Calculated properties

We ran DFT (LDA) on monoclinic Mg3Zn3GeO8 (C2/m) (remark: doubtful: it includes the strain energy of another functional's geometry) and found that its energy of mixing from Mg6GeO8 and Zn6GeO8 in the Fm-3m structure is -4.570 meV/atom.